formula; system; theory; remark; critical defect density n_c for a 10% loss of lattice thermal conductivity (LTC) at 300 K [cm⁻³]; critical defect density n_c for a 50% loss of lattice thermal conductivity (LTC) at 300 K [cm⁻³]
4H-SiC; Zr_Si center, polytype 4H, Si_k site, neutral charge state, directional average; HSE06 (partly with r2SCAN force constants) + T-matrix and Boltzmann transport; "the same calculation in r2SCAN missed its lab check; from a small supercell, whose images affect the defect strongly"; 1.1e+18; 4e+19